DFT results

Formula	Symmetry	System	Functional	Remark	Result
Ge<sub>13</sub>C	I-4m2, #119	+1% (001) biaxial strain	DFT-PBEsol	without LO-TO splitting	highest-frequency Γ mode without LO–TO splitting 430 cm-1
CsPbInCl<sub>6</sub>	P312, #149	-	r²SCAN+rVV10	-	V/N 36 Å^3/atom